{"formula": "ZrReSi", "sg": "P-62m", "case": "(11-21) face", "xc": "the study of adsorption in HSE06 (starting from r2SCAN's structures)", "remark": "on one of two sides that nearly tie", "adsorption energy of H by HSE06 [eV]": -1.488}
{"formula": "Ti₅AlPb₂", "sg": "I4/mcm", "case": "(001) face", "xc": "the study of adsorption in HSE06 (starting from r2SCAN's structures)", "adsorption energy of H by HSE06 [eV]": -1.04}